| formula | system | method | remark | transition-state energy relative to the separately adsorbed reactants [eV] |
|---|---|---|---|---|
| reaction Ru(C6H6)(chd)* + O* → Ru(cyclo[CH2CHCHCHCHCH])(C6H6)* + OH* on Ru(0001) precovered with 5.0 O per nm² | 1.59 nm² cell, chd: 1,3-cyclohexadiene | rev-vdW-DF2 | this method missed its lab check on clean surfaces' barriers | 1.75 |